Compound	Symmetry	System	Method	Remark	Result
TaNbMo₂	P4/mmm, tetragonal	-	r²SCAN	-	volume 16.6 Å³ per atom
ZrRhPdNi	Pmmm, orthorhombic	Zn_Rh, 1 in 8	PBEsol	-	lattice constant a 3.845 Å; lattice constant b 3.826 Å; lattice constant c 3.927 Å; mean distance from the doped site to its 12 nearest neighbours 2.734 Å; change in volume per atom 0.082 %
Sc₃Pd₂Cu(110) slab	P4/mmm, tetragonal	9.2 Å film	SevenNet-l3i5 (machine-learned potential)	-	surface energy 0.89 J/m²
Sc₃GaN₄(010) slab	C2/m, monoclinic	4.7 Å film	HSE06	-	electron affinity 2.60 eV
La₄Pt₃Au	Pm3̄m, cubic	-	r²SCAN	-	density of states within about 0.4 eV of the Fermi level 0.502 states/eV per atom
Hf4AlC2Sb	P-6m2	Cd substituting for Sb, 1 in 4	SOGGA	-	density of states within about 0.4 eV of the Fermi level 0.322 states/eV per atom
YNi₂Ga(112̄0) slab	R3̄m, rhombohedral	12.3 Å film	r2SCAN-L	-	density of states within about 0.2 eV of the Fermi level 0.710 states/eV per atom
CeCu₂Si₂	I4/mmm, tetragonal	-	HSE06	doubtful: the average over energy may be far from the value at the Fermi level itself, and can even change the other way	density of states within about 0.2 eV of the Fermi level 0.607 states/eV per atom
HfTiTaPd	P4mm, tetragonal	-	r²SCAN	-	energy of formation -0.32 eV per atom
RbBi₂Br₇(110) slab	P1̄, triclinic	12.7 Å film	vdW-DF3-opt1	-	calculated smallest direct gap 2.321 eV
InBr₃	C2/m, monoclinic	freestanding sheet, 1 layer	evGW0@PBEsol	-	calculated band gap 5.96 eV
SrAuCuSi₂(100) slab	I4̄m2, tetragonal	8.5 Å film	r²SCAN	-	surface energy 1.04 J/m²
Fe₂Ni₇	P6̄2m, hexagonal	V_Fe×, 27-atom cell, Ni-rich	MACE-MPA-0 (machine-learned potential)	-	defect formation energy 1.06 eV
Ac2SiBr2	-	neutral Ac vacancy in a sheet, 35-atom cell	r²SCAN	-	height between the outermost atoms 7.284 Å; mean outward shift of the defect site's first shell of neighbours 0.259 Å; largest shift of a host atom 0.432 Å
TbScGe	I4/mmm	-	r²SCAN	-	density of states within about 0.2 eV of the Fermi level 1.428 states/eV per atom; spin polarisation near the Fermi level -48.01 %; largest spin moment on one atom 6.230 μB
Nb₂TiSe₆	-	Cl_Se (next to 1 Nb and 2 Ti) in a sheet, 1 in 18	r²SCAN	-	density of states within about 0.4 eV of the Fermi level 0.369 states/eV per atom
rock-salt YSe	Fm-3m	(001) surface, 8.5 Å film	r²SCAN	-	density of states within about 0.2 eV of the Fermi level 0.379 states/eV per atom
SrCuGe	P6̄m2, hexagonal	Fe_Cu, 1 in 8	HSE06	doubtful	density of states within about 0.4 eV of the Fermi level 0.388 states/eV per atom
ZrTi₃C₂Se₂	P3m1, trigonal	Se_Ti× (site 1 of 3), 32-atom cell	PBE0	-	calculated gap between filled and empty levels 0.000 eV
BaPdCu₅P₂	P4/mmm, tetragonal	V_P×, 36-atom cell	PBEsol	-	density of states within about 0.4 eV of the Fermi level 0.368 states/eV per atom
Au₂Cu₃	R3̄m, rhombohedral	-	EAM (force field)	-	bulk modulus 131 GPa
Nb₅Si₃	Fmmm, orthorhombic	Pd_Si (9-fold site), 1 in 12	PBEsol	doubtful	substitution energy 1.99 eV
Mg14GaSn	P-6m2	neutral N interstitial, 32-atom cell	r²SCAN	-	density of states within about 0.4 eV of the Fermi level 0.376 states/eV per atom
CdHgZnTe₃	P3m1, trigonal	Ga_Zn (site 2 of 2), 1 in 8	r²SCAN	-	calculated widest gap near the Fermi level 0.231 eV
Zr₂TiPdTe₈	Pm, monoclinic	freestanding sheet, 1 layer	rVV10	-	cleavage energy 0.45 J/m²
L12 TaCo3	Pm-3m	Hf substituting for Ta, 1 in 8	HSE06	-	density of states within about 0.4 eV of the Fermi level 0.338 states/eV per atom
AuZn₄Ga	P4/mmm, tetragonal	-	r²SCAN	-	lattice constant a 3.442 Å; lattice constant c 7.830 Å
V₈Au(101) slab	I4/mmm, tetragonal	11.6 Å film	vdW-DF-C09	-	work function 3.39 eV
Ta₃Ag₂	Fmmm, orthorhombic	-	HSE06	-	volume 17.6 Å³ per atom
Y₆MoO₁₂	R3̄, rhombohedral	Ti_Y, 1 in 12	PBEsol	-	net spin moment of the cell 1 μB
TaNbSi₂P₂	P4mm, tetragonal	C_P (next to 4 Nb, 4 P and 1 Ta), 1 in 16	r²SCAN	-	density of states within about 0.4 eV of the Fermi level 0.221 states/eV per atom
IrCo(112̄0) slab	P6̄m2, hexagonal	5.3 Å film	PBEsol+DMFT	-	largest lasting moment of a d shell in the paramagnet 1.538 μB; largest instantaneous moment of a d shell 1.887 μB; mass enhancement of the quasiparticles 3.275